Calculated properties

crystal  symmetry  case  method  result  lab value
NbPt<sub>2</sub>Si<sub>3</sub>  Pmc2<sub>1</sub>  -  rev-vdW-DF2  density of states within about 0.4 eV of the Fermi level 0.315 states/eV per atom  -
schreibersite (Fe<sub>3</sub>P)  -  uniaxial [001] strain of -1%  PBEsol  density of states within about 0.4 eV of the Fermi level 0.954 states/eV per atom; spin polarisation near the Fermi level -19.83 %; largest spin moment on one atom 2.045 μB; energy relative to the unstrained cell 0.809 meV/atom; uniaxial stress, positive in tension -2.615 GPa  unstrained Fe3P (Fe3P type, I-4): ordered moment = 1.25 μB (for Fe, Fe(III) site, neutron diffraction)
AlInMn<sub>2</sub>Sn<sub>2</sub>  P4mm  non-spin-polarized  LDA  density of states within about 0.4 eV of the Fermi level 1.160 states/eV per atom; energy relative to the ferromagnetic start 355.7 meV per Mn atom  -
MnS2  Fd-3m  -  PBEsol  density of states within about 0.4 eV of the Fermi level 0.397 states/eV per atom; spin polarisation near the Fermi level -9.57 %; largest spin moment on one atom 2.699 μB  MnS2 (pyrite, Pa-3): ordered moment = 5 μB (for Mn)